Calculated properties

| Crystal | Space group | System | Method | Remark | Result |
|---|---|---|---|---|---|
| HgSe (mercury selenide) | - | (110) surface slab, ~9 Å thick, outermost Se replaced by Te | PBEsol | - | electron affinity 4.3 eV |
| trigonal C2SiW | P3m1 | neutral tungsten-on-silicon antisite defect (site 1 of 2), supercell size: 32 atoms | PW91 | - | density of states within about 0.4 eV of the Fermi level 0.343 states/eV per atom |
| InAl2BSb4 | R3m | (11-20) surface, 4.2 Å film | r2SCAN | - | electron affinity 3.7 eV |
| Mn3Ge | Pm-3m | (111) surface, 8.3 Å film | PBE | - | density of states within about 0.2 eV of the Fermi level 1.132 states/eV per atom; spin polarisation near the Fermi level -3.23 %; largest spin moment on one atom 2.412 μB |
| rhombohedral BiLi2NbO6 | R3 | neutral lithium vacancy defect (site 2 of 2), 40-atom cell, chemical potentials of the pure elements | PBEsol | - | defect formation energy 5.4 eV |
| NbRh | - | (110) film, about 8 Å thick, with Co for the outermost Rh | LDA | - | net moment 0.0 μB/atom |
| Mg2SnSiN4 | I-4 | - | HSE06@PBE | - | calculated band gap 3.2 eV |
| monoclinic LiNaNbO6Ta | Cm | - | SevenNet-0+D3(BJ) (machine-learned potential) | - | energy of mixing from Li2TaNbO6 and Na2TaNbO6 in the Amm2 structure 1.210 meV/atom |
| Sn3S2Se4 | Cm | - | LDA | - | calculated smallest direct gap 0.830 eV |
| orthorhombic Hf3O8Zr | Pmm2 | neutral oxygen vacancy defect (site 6 of 6), 24-atom cell, chemical potentials of the pure elements | PW91 | doubtful: it includes the strain energy of another functional's geometry | defect formation energy 6.1 eV |
| tetragonal AsLiMn | P4/nmm | zinc at the lithium position, 1 out of 8 | LDA | - | net spin moment of the cell 0.000 μB; largest spin moment on one atom 3.486 μB |
| monoclinic IrPt3Si4 | Cm | - | PET-OMat-S (machine-learned potential) | - | volume 15 Å³/atom |
| Hf2AlRu3 | P-3m1 | - | r2SCAN | - | energy of formation -0.9 eV/atom |
| cubic Ba2O6SnZr | Fm-3m | neutral tin vacancy defect, 40-atom cell, chemical potentials of the pure elements | MACE-MPA-0+D3(BJ) (machine-learned potential) | - | defect formation energy 10.9 eV |
| orthorhombic CLi | Immm | gallium at the carbon position, -1.5% (100) epitaxial strain, dopant fraction 1/16 | mBJ | doubtful | net spin moment of the cell 1 μB |
| trigonal CN2ScZr2 | P3m1 | - | PBEsol | - | energy of formation -1.6 eV/atom |
| CuPt-ordered AsIn2Sb(11-20) slab | - | d_slab = 8.9 Å | PBEsol | - | electron affinity 4.0 eV |
| monoclinic BrCl5Li6 | P2/m | neutral chlorine vacancy defect (site 2 of 3), supercell size: 24 atoms | MS2 | - | net spin moment of the cell 1 μB; largest spin moment on one atom 0.016 μB |
| monoclinic Al4GaInN6 | Cm | - | PBE+D3(BJ) | doubtful | hole mass (harmonic mean over directions) 1.289 m_e |
| CsCl-type AlRu(110) slab | - | d_slab = 4.2 Å | LDA | - | density of states within about 0.2 eV of the Fermi level 1.538 states/eV per atom |
| WMoGe4 | Cmme | (110) surface, 6.1 Å film | PBEsol | - | density of states within about 0.2 eV of the Fermi level 0.424 states/eV per atom |
| antifluorite magnesium plumbide | - | - | PBEsol+SOC | - | density of states within about 0.4 eV of the Fermi level 0.168 states/eV per atom |
| rhombohedral HgSe2Zn | R3m | gallium at the mercury position, biaxial ε∥ = -1% in (0001) ({111} in cubic indices), 1/7 substitution | PBEsol | - | lattice constant a 4.108 Å; lattice constant c 20.65 Å; mean distance from the doped site to its 4 nearest neighbours 2.438 Å; change in volume per atom -0.373 % |
| Rb2Tl2BrCl5 | I4mm | - | MACE-MPA-0 (machine-learned potential) | - | highest zone-centre vibration of the computed cell 235.7 cm⁻¹ |